Relaxed structures from a DFT study of the reaction Si-F + H2S → Si-SH + HF of one molecule with one Si-F bond in fluorosilicate glass (SiOF) with 7% F (modelled as Si36F8O68)

They can include metastable forms, forms that only their symmetry keeps from distorting, and reference structures, such as a clean host or a free molecule. Many lattices were held, and may come from another functional. Learned potentials proposed many of the starting structures, and made any amorphous part.

A cell of the film with the gas or its products, at a minimum along the reaction's path (8 F, 2 H, 68 O, 1 S and 36 Si atoms), relaxed in r2SCAN+rVV10:
115
Lattice="11.9523 0.2526 0.0195 0.2552 12.1574 0.1109 0.0205 0.1107 12.0461" pbc="T T T"
Si 3.563 1.23 0.053
F 4.341 6.864 0.293
O 1.026 8.746 0.551
Si 7.417 10.036 0.83
O 9.356 0.988 0.902
O 7.906 6.251 0.864
O 10.514 8.245 1.023
O 3.825 10.423 0.966
H 11.732 3.954 1.26
H 1.512 4.551 1.452
O 3.419 0.769 1.607
O 7.385 8.662 1.666
Si 11.878 8.785 1.734
O 7.206 11.241 1.886
S 0.858 3.528 2.023
Si 7.572 7.146 2.168
Si 3.379 11.403 2.192
O 11.49 10.212 2.397
Si 9.756 1.041 2.461
O 11.313 0.664 2.641
O 1.833 11.196 2.578
O 6.174 6.681 2.847
O 0.563 7.552 2.819
O 9.492 2.512 3.067
F 3.587 4.36 3.07
Si 0.323 11.172 3.112
O 8.742 7.044 3.276
Si 7.661 11.485 3.414
O 9.13 12.138 3.423
O 4.229 11.043 3.51
O 4.393 8.448 3.887
F 6.374 0.329 3.953
Si 5.43 7.23 4.175
O 11.034 6.235 4.306
Si 0.195 7.137 4.336
O 7.68 10.113 4.26
O 8.981 4.683 4.397
Si 9.077 3.092 4.511
Si 9.434 6.213 4.47
Si 4.026 4.517 4.578
Si 4.214 9.888 4.627
O 12.157 11.199 4.729
O 4.639 5.988 4.818
O 7.609 2.571 4.939
O 5.101 3.369 4.894
O 1.48 6.592 5.137
O 11.53 8.662 5.129
O 6.56 7.855 5.172
O 2.751 4.348 5.55
Si 6.882 9.416 5.494
O 2.854 9.897 5.482
O 10.117 2.607 5.643
O 5.446 10.151 5.647
Si 6.418 3.216 5.796
Si 11.659 10.114 5.818
O 9.075 6.862 5.903
Si 1.843 5.478 6.25
F 6.859 4.67 6.28
O 10.211 10.509 6.413
O 11.972 1.218 6.818
O 7.734 9.599 6.83
O 0.538 4.817 6.908
O 0.779 9.8 7.018
Si 2.36 10.172 6.994
Si 10.595 2.039 7.068
O 6.133 2.351 7.112
F 2.664 6.203 7.393
O 2.512 11.745 7.362
Si 9.223 6.934 7.501
Si 9.187 9.852 7.484
F 2.207 2.134 7.622
Si 1.337 0.817 7.722
O 9.476 1.103 7.755
O 9.741 8.402 7.95
O 10.236 5.823 8.047
O 3.225 9.28 8.02
O 10.91 3.279 8.067
Si 11.455 4.79 8.128
F 7.798 6.697 8.144
Si 6.537 2.261 8.663
O 9.011 10.859 8.725
Si 8.685 0.283 8.914
O 7.135 0.778 8.946
O 7.724 3.322 9.062
O 0.824 0.641 9.228
F 0.231 4.729 9.495
O 5.243 2.651 9.558
Si 3.261 8.927 9.597
O 4.012 7.517 9.843
O 1.71 8.903 10.075
O 9.352 0.517 10.36
O 4.038 10.094 10.4
O 8.514 5.386 10.548
Si 8.085 3.842 10.567
O 4.657 5.055 10.612
Si 0.827 0.561 10.834
O 6.446 7.029 10.819
O 11.118 9.574 10.83
Si 5.191 3.556 10.915
Si 4.879 6.635 10.876
O 8.97 7.899 10.982
O 9.316 3.02 11.183
Si 0.743 9.572 11.173
O 4.539 0.247 11.348
Si 7.951 6.685 11.313
O 1.037 11.152 11.342
O 2.132 1.293 11.401
O 11.491 1.573 11.448
Si 9.883 1.542 11.482
O 6.728 3.655 11.461
Si 9.875 9.019 11.72
Si 4.734 10.794 11.666
O 6.23 10.2 11.811
O 4.233 2.81 11.975
O 8.874 10.236 12.128

A cell of the film with the gas or its products, at a minimum along the reaction's path (8 F, 2 H, 68 O, 1 S and 36 Si atoms), relaxed in r2SCAN+rVV10:
115
Lattice="11.9523 0.2526 0.0195 0.2552 12.1574 0.1109 0.0205 0.1107 12.0461" pbc="T T T"
O 4.242 2.627 0.042
Si 3.578 1.165 0.175
O 8.878 10.05 0.228
F 4.396 6.864 0.36
O 1.057 8.69 0.706
O 9.345 0.954 1.022
O 7.865 6.179 0.956
Si 7.434 9.968 0.965
O 3.831 10.361 1.096
O 10.552 8.167 1.17
O 3.43 0.708 1.731
O 7.392 8.59 1.79
Si 11.909 8.726 1.889
O 7.221 11.171 2.021
Si 7.553 7.065 2.273
Si 3.383 11.341 2.321
O 11.495 10.157 2.527
Si 9.761 0.994 2.578
O 11.323 0.617 2.726
O 1.836 11.14 2.717
O 6.151 6.621 2.951
O 0.609 7.522 2.99
F 3.672 4.27 3.051
O 9.504 2.459 3.201
Si 0.318 11.127 3.237
O 8.739 6.926 3.357
Si 7.681 11.416 3.549
O 9.147 12.078 3.541
O 4.235 10.98 3.635
O 4.36 8.38 4.015
F 6.397 0.261 4.092
Si 5.398 7.156 4.282
O 11.058 6.226 4.432
O 7.69 10.04 4.391
Si 0.24 7.11 4.512
Si 4.019 4.419 4.582
O 9.058 4.62 4.578
Si 9.455 6.167 4.583
Si 9.102 3.026 4.655
Si 4.202 9.824 4.753
O 4.597 5.898 4.886
O 12.111 11.187 4.851
O 5.101 3.292 4.961
O 7.619 2.532 5.06
O 1.506 6.518 5.308
O 6.533 7.779 5.277
O 11.609 8.641 5.308
O 2.685 4.207 5.461
Si 6.874 9.336 5.612
O 2.843 9.861 5.611
O 10.132 2.497 5.775
O 5.441 10.077 5.765
Si 6.406 3.177 5.884
O 9.062 6.878 5.976
Si 11.662 10.108 5.971
F 6.824 4.646 6.342
Si 1.862 5.305 6.314
O 10.189 10.423 6.553
O 0.08 0.936 6.934
O 0.562 4.611 6.96
O 7.713 9.515 6.956
Si 2.373 10.182 7.123
Si 10.626 1.958 7.206
O 6.123 2.33 7.213
O 0.776 9.922 7.17
F 2.808 5.828 7.471
O 2.605 11.752 7.476
Si 9.207 6.858 7.578
Si 9.165 9.764 7.622
F 2.243 2.131 7.802
Si 1.397 0.794 7.858
O 9.53 0.992 7.889
O 10.209 5.697 8.033
F 0.584 7.303 8.051
O 9.69 8.31 8.105
O 3.207 9.259 8.15
O 10.899 3.201 8.216
Si 11.468 4.714 8.201
F 7.787 6.57 8.213
Si 6.547 2.217 8.756
H 0.637 6.908 8.912
O 8.986 10.777 8.86
O 7.147 0.732 9.021
Si 8.943 12.363 9.142
O 7.736 3.275 9.157
O 0.883 0.57 9.358
O 5.261 2.594 9.669
Si 3.273 8.86 9.711
O 4.028 7.441 9.904
S 0.536 4.904 9.998
O 1.736 8.807 10.237
O 9.322 0.442 10.493
O 4.061 10.003 10.534
Si 8.106 3.783 10.662
O 4.67 4.996 10.733
H 11.331 5.212 10.709
O 8.563 5.326 10.658
Si 4.908 6.582 10.948
O 6.478 6.962 10.863
Si 0.847 0.495 10.961
Si 5.211 3.497 11.027
O 11.15 9.504 10.981
O 9.01 7.826 11.125
O 9.341 2.959 11.269
Si 0.776 9.504 11.324
Si 7.966 6.622 11.411
O 1.08 11.084 11.47
O 2.125 1.257 11.562
Si 9.88 1.474 11.595
O 11.489 1.482 11.554
O 6.752 3.606 11.562
O 4.785 12.33 11.57
Si 4.745 10.72 11.797
Si 9.906 8.947 11.873
O 6.248 10.145 11.944

A cell of the film after the reaction, with the volatile product taken out (7 F, 1 H, 68 O, 1 S and 36 Si atoms), relaxed in r2SCAN+rVV10:
113
Lattice="11.9523 0.2526 0.0195 0.2552 12.1574 0.1109 0.0205 0.1107 12.0461" pbc="T T T"
Si 3.571 1.162 0.145
O 8.883 10.05 0.197
F 4.362 6.812 0.381
O 1.052 8.667 0.651
Si 7.442 9.973 0.939
O 9.371 0.959 1.026
O 7.901 6.188 0.958
O 10.541 8.162 1.126
O 3.855 10.358 1.074
O 3.421 0.706 1.7
O 7.388 8.598 1.771
Si 11.906 8.706 1.836
O 7.242 11.179 1.996
Si 7.577 7.08 2.268
Si 3.4 11.337 2.295
O 11.514 10.135 2.494
Si 9.79 0.988 2.581
O 11.346 0.593 2.734
O 1.857 11.113 2.686
O 0.59 7.48 2.929
O 6.186 6.615 2.958
O 9.537 2.449 3.211
Si 0.343 11.095 3.213
F 3.434 4.308 3.299
O 8.758 6.977 3.364
Si 7.697 11.422 3.524
O 9.166 12.076 3.535
O 4.255 10.997 3.614
O 4.419 8.401 3.984
F 6.408 0.266 4.061
Si 5.445 7.176 4.282
O 11.05 6.162 4.392
Si 0.209 7.068 4.443
O 7.713 10.051 4.37
O 8.986 4.628 4.509
Si 9.081 3.039 4.639
Si 9.446 6.156 4.568
Si 4.24 9.839 4.729
Si 4 4.483 4.76
O 12.167 11.127 4.829
O 4.645 5.949 4.939
O 7.601 2.524 5.029
O 5.087 3.328 5.015
O 11.536 8.592 5.231
O 1.485 6.518 5.256
O 6.578 7.801 5.277
Si 6.906 9.36 5.602
O 2.879 9.843 5.581
O 5.472 10.101 5.748
O 10.101 2.573 5.796
O 2.801 4.343 5.83
Si 6.415 3.162 5.9
Si 11.673 10.043 5.922
O 9.092 6.827 5.99
F 6.862 4.61 6.396
Si 1.833 5.474 6.441
O 10.231 10.44 6.528
O 0.036 0.946 6.915
O 7.751 9.545 6.943
O 0.525 4.808 7.082
O 0.802 9.726 7.113
Si 2.377 10.117 7.09
Si 10.606 2.005 7.212
O 6.145 2.282 7.21
O 2.514 11.693 7.449
F 2.588 6.277 7.578
Si 9.209 6.87 7.594
Si 9.207 9.784 7.6
Si 1.35 0.763 7.835
F 2.238 2.07 7.773
O 9.505 1.041 7.893
O 10.167 5.715 8.134
O 9.75 8.328 8.06
O 3.251 9.238 8.121
O 10.919 3.232 8.224
F 7.766 6.67 8.212
Si 11.451 4.758 8.321
Si 6.548 2.189 8.76
O 9.037 10.792 8.843
O 7.145 0.705 9.042
Si 8.953 12.373 9.145
O 7.735 3.249 9.163
O 0.836 0.545 9.337
O 5.254 2.583 9.654
Si 3.278 8.864 9.692
O 4.019 7.446 9.929
S 0.503 4.832 10.121
O 1.728 8.854 10.169
O 9.334 0.454 10.494
O 4.066 10.013 10.509
O 8.518 5.322 10.644
Si 8.091 3.776 10.664
O 4.679 4.991 10.708
Si 0.833 0.489 10.942
H 11.434 4.57 10.854
O 6.458 6.974 10.902
O 11.139 9.504 10.937
Si 5.202 3.489 11.01
Si 4.893 6.574 10.964
O 8.989 7.83 11.086
O 9.34 2.971 11.278
Si 0.764 9.502 11.28
Si 7.958 6.625 11.408
O 2.127 1.24 11.517
O 11.496 1.51 11.546
O 1.049 11.085 11.469
O 4.795 12.336 11.548
Si 9.888 1.486 11.597
O 6.739 3.58 11.561
Si 9.9 8.943 11.828
Si 4.757 10.726 11.769
O 6.261 10.154 11.915
O 4.241 2.742 12.068

A cell of the film after the reaction, with the volatile product taken out (7 F, 1 H, 68 O, 1 S and 36 Si atoms), relaxed in r2SCAN+rVV10:
113
Lattice="11.9523 0.2526 0.0195 0.2552 12.1574 0.1109 0.0205 0.1107 12.0461" pbc="T T T"
O 4.223 2.63 0.03
Si 3.572 1.162 0.155
O 8.875 10.057 0.199
F 4.359 6.81 0.39
O 1.045 8.676 0.655
Si 7.435 9.974 0.941
O 9.367 0.958 1.021
O 7.911 6.191 0.963
O 10.534 8.168 1.127
O 3.849 10.358 1.079
O 3.423 0.706 1.711
O 7.39 8.599 1.774
Si 11.898 8.71 1.838
O 7.227 11.18 1.997
Si 7.582 7.082 2.272
Si 3.395 11.337 2.301
O 11.506 10.138 2.501
Si 9.781 0.987 2.578
O 11.337 0.594 2.737
O 1.85 11.118 2.686
O 0.583 7.482 2.928
O 6.188 6.615 2.955
O 9.527 2.449 3.208
Si 0.337 11.098 3.215
F 3.459 4.292 3.258
O 8.759 6.982 3.373
Si 7.685 11.423 3.525
O 9.155 12.075 3.53
O 4.246 10.992 3.622
O 4.413 8.395 3.985
F 6.399 0.27 4.062
Si 5.442 7.171 4.278
O 11.051 6.162 4.398
Si 0.21 7.07 4.444
O 7.7 10.052 4.371
O 8.986 4.628 4.507
Si 9.085 3.039 4.64
Si 9.447 6.156 4.573
Si 4.004 4.468 4.727
Si 4.231 9.831 4.734
O 12.166 11.131 4.832
O 4.638 5.937 4.92
O 7.609 2.521 5.044
O 5.095 3.319 4.995
O 11.54 8.593 5.236
O 1.491 6.521 5.25
O 6.572 7.795 5.277
Si 6.898 9.354 5.603
O 2.87 9.833 5.586
O 10.115 2.576 5.788
O 2.79 4.322 5.78
O 5.463 10.091 5.754
Si 6.413 3.165 5.896
Si 11.67 10.046 5.923
O 9.096 6.82 6
F 6.852 4.619 6.382
Si 1.851 5.462 6.418
O 10.223 10.442 6.518
O 0.043 0.947 6.915
O 7.747 9.537 6.942
O 0.548 4.808 7.081
O 0.793 9.734 7.12
Si 2.372 10.114 7.096
Si 10.614 2.01 7.208
O 6.131 2.297 7.212
F 2.641 6.248 7.544
O 2.518 11.689 7.452
Si 9.225 6.872 7.603
Si 9.203 9.787 7.595
Si 1.359 0.766 7.834
F 2.251 2.07 7.761
O 9.51 1.05 7.888
O 10.202 5.732 8.144
O 9.755 8.336 8.059
O 3.242 9.231 8.126
O 10.926 3.24 8.216
F 7.789 6.659 8.229
Si 11.475 4.76 8.32
Si 6.543 2.198 8.759
O 9.032 10.8 8.833
O 7.146 0.715 9.033
Si 8.953 12.381 9.136
O 7.729 3.26 9.161
O 0.849 0.56 9.339
O 5.252 2.582 9.662
Si 3.272 8.862 9.699
O 4.016 7.447 9.939
S 0.538 4.809 10.119
O 1.722 8.851 10.176
O 9.333 0.456 10.488
O 4.057 10.016 10.513
O 8.518 5.326 10.648
Si 8.09 3.781 10.664
O 4.675 4.991 10.716
H 11.486 4.513 10.85
Si 0.835 0.496 10.943
O 6.455 6.973 10.913
O 11.133 9.513 10.94
Si 5.202 3.489 11.017
Si 4.889 6.573 10.974
O 8.984 7.836 11.086
O 9.338 2.972 11.273
Si 0.758 9.508 11.282
Si 7.958 6.628 11.413
O 2.125 1.243 11.531
O 11.494 1.514 11.543
O 1.047 11.09 11.464
Si 9.886 1.487 11.592
O 6.74 3.583 11.564
O 4.791 12.335 11.555
Si 9.893 8.95 11.829
Si 4.75 10.725 11.774
O 6.252 10.149 11.918

A cell of the film after the gas was taken out (8 F, 68 O and 36 Si atoms), relaxed in r2SCAN+rVV10:
112
Lattice="11.9523 0.2526 0.0195 0.2552 12.1574 0.1109 0.0205 0.1107 12.0461" pbc="T T T"
Si 3.57 1.217 0.036
F 4.364 6.886 0.281
O 1.037 8.747 0.547
Si 7.426 10.029 0.83
O 9.367 1 0.903
O 7.899 6.251 0.853
O 10.527 8.235 1.018
O 3.837 10.413 0.968
O 3.407 0.763 1.591
O 7.385 8.659 1.671
Si 11.89 8.779 1.728
O 7.216 11.239 1.881
Si 7.573 7.14 2.162
Si 3.382 11.396 2.187
O 11.492 10.205 2.391
Si 9.772 1.046 2.459
O 11.328 0.66 2.638
O 1.837 11.178 2.575
O 6.182 6.671 2.85
O 0.577 7.553 2.819
O 9.505 2.512 3.075
Si 0.326 11.162 3.109
F 3.44 4.371 3.177
O 8.751 7.037 3.262
Si 7.674 11.487 3.407
O 9.143 12.139 3.416
O 4.232 11.054 3.509
F 6.384 0.332 3.942
O 4.411 8.458 3.871
Si 5.439 7.234 4.172
O 11.046 6.221 4.28
Si 0.197 7.136 4.331
O 7.693 10.118 4.258
O 8.985 4.682 4.399
Si 9.065 3.09 4.511
Si 9.443 6.21 4.459
Si 3.994 4.543 4.644
Si 4.223 9.892 4.619
O 12.158 11.187 4.725
O 4.639 6.008 4.831
O 7.586 2.583 4.911
O 5.075 3.385 4.909
O 1.475 6.591 5.146
O 11.513 8.653 5.122
O 6.571 7.862 5.166
Si 6.89 9.423 5.489
O 2.863 9.886 5.474
O 5.454 10.157 5.639
O 10.091 2.604 5.655
O 2.784 4.404 5.701
Si 6.405 3.22 5.789
Si 11.658 10.103 5.814
O 9.095 6.867 5.89
F 6.857 4.668 6.281
Si 1.822 5.534 6.318
O 10.217 10.504 6.421
O 11.968 1.224 6.81
O 7.736 9.607 6.828
O 0.509 4.858 6.942
O 0.786 9.776 7.006
Si 2.363 10.162 6.983
Si 10.588 2.038 7.073
O 6.143 2.341 7.102
O 2.502 11.738 7.342
F 2.571 6.326 7.465
Si 9.202 6.933 7.492
Si 9.189 9.849 7.489
F 2.213 2.125 7.614
Si 1.336 0.813 7.709
O 9.481 1.093 7.764
O 9.732 8.394 7.951
O 3.234 9.284 8.016
O 10.909 3.276 8.071
O 10.183 5.804 8.058
F 7.763 6.714 8.105
Si 11.422 4.796 8.151
Si 6.543 2.258 8.655
O 9.013 10.852 8.733
Si 8.687 0.276 8.923
O 7.137 0.775 8.948
O 7.729 3.321 9.05
O 0.829 0.634 9.217
O 5.248 2.654 9.546
F 0.182 4.738 9.524
Si 3.265 8.914 9.588
O 4.016 7.503 9.826
O 1.714 8.892 10.066
O 9.351 0.509 10.369
O 4.044 10.072 10.402
O 8.513 5.385 10.536
Si 8.092 3.838 10.555
O 4.67 5.053 10.62
Si 0.833 0.555 10.822
O 6.455 7.033 10.797
O 11.127 9.574 10.828
Si 5.202 3.551 10.909
Si 4.89 6.636 10.866
O 8.981 7.895 10.976
O 9.327 3.018 11.163
Si 0.754 9.566 11.167
O 4.538 0.229 11.335
Si 7.956 6.684 11.302
O 1.057 11.146 11.331
O 2.132 1.302 11.394
O 11.499 1.563 11.441
Si 9.891 1.544 11.479
O 6.739 3.642 11.453
Si 9.886 9.012 11.718
Si 4.741 10.776 11.664
O 6.24 10.193 11.809
O 4.246 2.794 11.965
O 8.884 10.226 12.131

A cell of the film with the gas or its products, at a minimum along the reaction's path (8 F, 2 H, 68 O, 1 S and 36 Si atoms), relaxed in r2SCAN+rVV10:
115
Lattice="11.7977 -0.0413 0.3888 -0.0411 11.6705 -0.2597 0.3926 -0.262 12.277" pbc="T T T"
O 0.248 0.385 0.218
Si 7.245 6.951 0.176
Si 2.62 4.081 0.277
O 3.994 4.979 0.3
Si 5.736 9.465 0.304
O 3.006 2.545 0.654
O 9.693 4.23 0.826
O 6.246 8.031 0.818
O 4.242 9.654 0.848
O 6.698 10.612 0.899
Si 2.724 9.177 0.972
Si 6.533 0.536 1.087
O 4.953 0.832 1.215
O 9.609 0.944 1.162
O 1.54 4.608 1.349
O 8.16 6.355 1.347
O 1.861 10.5 1.305
Si 0.419 11.19 1.298
Si 3.992 1.972 1.795
O 11.052 10.029 1.846
Si 8.677 4.933 1.87
F 10.627 7.497 1.901
O 7.346 4.011 2.013
O 2.551 8.077 2.137
O 7.342 1.193 2.332
O 4.9 3.187 2.351
Si 8.937 1.165 2.596
F 0.346 0.504 2.797
Si 10.786 8.773 2.825
Si 6.076 4.041 2.999
Si 1.265 4.637 2.953
O 3.138 1.43 3.063
F 5.598 5.544 3.147
O 9.483 2.455 3.347
O 9.379 5.05 3.325
O 1.222 6.168 3.424
Si 1.64 7.717 3.413
O 0.278 8.602 3.381
F 9.281 -0.046 3.552
O 11.679 3.861 3.716
O 9.474 8.935 3.731
O 2.443 3.872 3.756
Si 10.105 3.774 4.031
Si 2.802 2.396 4.329
O 6.439 3.47 4.465
O 2.457 8.067 4.754
O 7.641 10.335 5.036
O 1.56 1.83 5.15
O 6.287 0.955 5.179
Si 8.853 9.288 5.172
O 4.099 2.483 5.291
Si 5.698 2.438 5.46
H 5.004 6.817 5.524
O 9.795 3.716 5.607
Si 6.538 11.265 5.738
F 8.266 7.942 5.774
F 5.192 10.44 5.766
O 0.277 11.422 5.796
O 9.959 9.827 6.209
Si 2.055 8.308 6.296
Si 0.764 1.263 6.414
O 0.525 8.827 6.363
H 6.58 6.307 6.517
S 5.255 6.147 6.66
O 3.046 9.409 6.916
Si 11.4 10.096 6.889
F 6.018 2.826 6.958
Si 9.916 2.989 7.046
O 11.294 2.16 7.114
O 2.177 6.909 7.089
O 8.699 1.956 7.307
O 6.997 -0.033 7.501
O 1.702 1.288 7.715
O 9.871 4.128 8.178
Si 7.96 0.947 8.341
Si 3.753 9.951 8.254
Si 1.71 6.075 8.384
O 3.804 -0.11 8.507
O 2.583 4.721 8.495
O 5.266 9.399 8.46
O 11.237 10.424 8.464
O 11.953 5.684 8.602
Si 2.785 1.08 8.869
O 9.047 0.048 9.113
O 3.628 2.418 9.131
Si 10.508 5.242 9.149
O 9.551 6.546 9.138
O 7.137 7.652 9.226
O 7.099 1.724 9.464
O 2.872 9.42 9.523
Si 9.991 10.614 9.477
Si 3.377 3.925 9.647
O 9.267 9.181 9.613
O 1.953 6.936 9.736
Si 5.795 8.447 9.659
Si 8.659 7.704 9.818
O 4.806 4.62 9.998
O 4.54 7.509 10.141
F 1.993 0.699 10.187
Si 2.99 8.014 10.328
O 10.706 4.586 10.623
O 10.525 11.176 10.887
Si 7.357 2.131 11.003
O 2.478 3.879 11.022
O 6.181 9.345 10.964
O 8.738 2.957 11.072
Si 5.548 4.54 11.446
O 8.623 7.409 11.405
O 11.175 2.095 11.578
O 6.154 3.042 11.566
Si 10.198 3.398 11.591
O 6.75 5.585 11.658
O 7.456 0.818 11.938
O 2.614 8.235 11.872
Si 11.06 0.602 12.217

A cell of the film with the gas or its products, at a minimum along the reaction's path (8 F, 2 H, 68 O, 1 S and 36 Si atoms), relaxed in r2SCAN+rVV10:
115
Lattice="11.7977 -0.0413 0.3888 -0.0411 11.6705 -0.2597 0.3926 -0.262 12.277" pbc="T T T"
O 0.16 0.423 0.219
Si 7.113 6.924 0.198
Si 2.479 4 0.276
O 3.829 4.935 0.312
Si 5.656 9.476 0.308
O 2.91 2.475 0.652
O 9.599 4.252 0.825
O 6.139 8.034 0.819
O 4.164 9.689 0.841
O 6.642 10.604 0.898
Si 2.645 9.214 0.976
Si 6.465 0.528 1.106
O 4.882 0.803 1.228
O 9.507 0.918 1.164
O 1.376 4.484 1.343
O 1.789 10.545 1.29
Si 0.341 11.223 1.294
O 8.031 6.344 1.372
Si 3.906 1.934 1.799
O 10.984 10.055 1.837
Si 8.576 4.926 1.879
F 10.504 7.533 1.858
O 7.252 3.988 2.005
O 2.474 8.129 2.148
O 4.804 3.165 2.338
O 7.261 1.175 2.363
Si 8.861 1.171 2.605
F 0.27 0.535 2.794
Si 10.696 8.79 2.801
Si 5.961 4.058 2.961
Si 1.159 4.6 2.955
F 5.473 5.562 3.038
O 3.072 1.394 3.08
O 9.406 2.491 3.292
O 9.269 5.061 3.337
O 1.185 6.15 3.329
Si 1.545 7.705 3.395
O 0.177 8.58 3.357
F 9.235 -0.006 3.59
O 9.376 8.983 3.694
O 2.34 3.83 3.754
O 11.573 3.874 3.794
Si 9.992 3.787 4.054
Si 2.717 2.365 4.336
O 6.301 3.564 4.462
O 2.329 8.027 4.759
Si 8.732 9.262 5.147
O 7.583 10.394 5.06
O 6.267 1.041 5.198
O 1.493 1.771 5.162
O 4.015 2.481 5.3
Si 5.615 2.499 5.46
O 9.597 3.636 5.602
S 7.89 7.376 5.679
F 5.1 10.527 5.694
Si 6.463 11.325 5.733
F 10.751 6.279 5.755
H 9.841 6.561 5.844
O 9.839 9.73 6.228
O 11.904 11.364 6.161
Si 1.967 8.291 6.3
Si 0.65 1.226 6.405
O 0.453 8.839 6.413
F 5.925 2.948 6.944
H 7.552 7.734 6.934
O 2.994 9.392 6.872
Si 11.277 10.068 6.893
O 11.211 2.167 7.088
Si 9.813 2.965 7.051
O 2.132 6.922 7.139
O 8.621 1.921 7.377
O 6.859 -0.013 7.522
O 1.573 1.203 7.72
O 9.793 4.127 8.161
Si 3.668 9.924 8.227
Si 7.838 0.931 8.387
Si 1.629 6.068 8.407
O 5.182 9.358 8.438
O 3.72 -0.139 8.503
O 2.485 4.701 8.498
O 11.098 10.432 8.458
O 11.871 5.7 8.629
Si 2.68 1.037 8.859
O 3.511 2.388 9.095
Si 10.423 5.238 9.136
O 9.448 6.534 9.119
O 8.878 -0.009 9.173
O 7.05 7.657 9.209
O 6.978 1.727 9.497
O 2.781 9.38 9.487
Si 9.88 10.595 9.503
Si 3.256 3.881 9.648
Si 5.712 8.452 9.673
O 9.188 9.147 9.665
O 1.885 6.895 9.781
Si 8.569 7.675 9.836
O 4.678 4.583 10.02
F 1.913 0.661 10.192
O 4.466 7.504 10.153
Si 2.909 8.002 10.337
O 10.602 4.585 10.614
O 10.444 11.166 10.895
Si 7.248 2.14 11.032
O 2.35 3.795 11.015
O 6.106 9.355 10.964
O 8.613 2.993 11.085
O 8.5 7.342 11.408
Si 5.402 4.512 11.478
O 11.045 2.096 11.573
O 6.029 3.023 11.603
Si 10.086 3.412 11.592
O 6.591 5.569 11.699
O 2.542 8.267 11.875
O 7.386 0.83 11.965
Si 10.958 0.605 12.22

A cell of the film after the reaction, with the volatile product taken out (7 F, 1 H, 68 O, 1 S and 36 Si atoms), relaxed in r2SCAN+rVV10:
113
Lattice="11.7977 -0.0413 0.3888 -0.0411 11.6705 -0.2597 0.3926 -0.262 12.277" pbc="T T T"
O 0.149 0.355 0.21
Si 7.146 6.948 0.187
Si 2.521 4.079 0.288
O 3.896 4.974 0.305
Si 5.633 9.456 0.338
O 2.903 2.54 0.656
O 9.625 4.221 0.813
O 6.154 8.024 0.844
O 4.151 9.643 0.911
O 6.61 10.61 0.889
Si 2.627 9.175 1.011
Si 6.442 0.534 1.068
O 4.858 0.822 1.178
O 9.511 0.919 1.156
O 8.082 6.339 1.332
O 1.77 10.504 1.333
Si 0.323 11.186 1.306
O 1.451 4.612 1.367
Si 3.903 1.957 1.78
Si 8.602 4.918 1.853
F 10.543 7.491 1.902
O 10.967 10.02 1.865
O 7.268 3.997 1.987
O 2.431 8.065 2.161
O 7.241 1.192 2.317
O 4.821 3.167 2.33
Si 8.836 1.151 2.588
F 0.243 0.525 2.784
Si 10.685 8.762 2.837
Si 5.986 4.05 2.956
Si 1.176 4.619 2.971
O 3.067 1.405 3.053
F 5.497 5.552 3.057
O 9.388 2.443 3.329
O 9.298 5.035 3.312
Si 1.53 7.7 3.443
O 0.162 8.575 3.411
F 9.168 -0.057 3.549
O 1.131 6.144 3.463
O 11.59 3.836 3.719
O 9.36 8.934 3.716
O 2.352 3.838 3.761
Si 10.014 3.755 4.023
Si 2.725 2.362 4.324
O 6.331 3.527 4.445
O 2.347 8.064 4.779
O 1.498 1.774 5.148
O 7.553 10.338 5.062
O 6.267 1.003 5.177
Si 8.717 9.215 5.177
O 4.029 2.465 5.277
Si 5.63 2.466 5.439
O 9.698 3.689 5.596
F 5.077 10.523 5.731
Si 6.458 11.294 5.731
S 7.958 7.345 5.783
O 0.174 11.379 5.778
O 9.839 9.792 6.202
Si 1.958 8.319 6.318
Si 0.674 1.214 6.4
O 0.415 8.796 6.395
F 5.93 2.913 6.925
H 7.363 7.826 6.891
O 2.931 9.452 6.918
Si 11.278 10.063 6.88
Si 9.838 2.966 7.034
O 11.213 2.128 7.085
O 2.14 6.948 7.153
O 8.617 1.942 7.312
O 6.877 -0.017 7.51
O 1.606 1.229 7.708
O 9.814 4.109 8.163
Si 7.859 0.948 8.345
Si 3.642 9.949 8.271
Si 1.609 6.094 8.411
O 2.473 4.733 8.514
O 5.148 9.352 8.457
O 11.118 10.423 8.451
O 3.72 -0.115 8.57
O 11.851 5.726 8.59
Si 2.675 1.069 8.882
O 8.924 0.033 9.129
O 3.499 2.421 9.128
Si 10.421 5.231 9.141
O 9.424 6.507 9.162
O 7.016 7.645 9.235
O 7.005 1.747 9.459
O 2.761 9.402 9.533
Si 9.879 10.597 9.47
O 9.155 9.158 9.585
Si 3.262 3.924 9.66
Si 5.673 8.434 9.689
O 1.826 6.926 9.787
Si 8.55 7.687 9.823
O 4.699 4.609 10.005
O 4.42 7.481 10.142
F 1.869 0.708 10.197
Si 2.876 8.005 10.354
O 10.649 4.559 10.605
O 10.418 11.142 10.885
Si 7.271 2.141 10.999
O 2.369 3.88 11.036
O 6.039 9.329 10.992
O 8.65 2.968 11.066
Si 5.448 4.539 11.45
O 8.507 7.427 11.413
O 11.076 2.063 11.565
O 6.068 3.047 11.571
Si 10.121 3.383 11.579
O 6.641 5.596 11.657
O 7.373 0.82 11.923
O 2.533 8.245 11.9
Si 10.959 0.572 12.21
